Calculated properties

- α-ThNi₂P₂: r2SCAN ratio of absorption cross-section to particle volume for a small sphere suspended in water at wavelengths of 400 to 700 nm 15 μm²/μm³, ratio of absorption cross-section to particle volume for a small sphere suspended in water at wavelengths of 700 to 1350 nm 6.9 μm²/μm³
- ScRuSb (P6̄2m): r2SCAN ratio of absorption cross-section to particle volume for a small sphere suspended in water at wavelengths of 400 to 700 nm 12 μm²/μm³, ratio of absorption cross-section to particle volume for a small sphere suspended in water at wavelengths of 700 to 1350 nm 5.9 μm²/μm³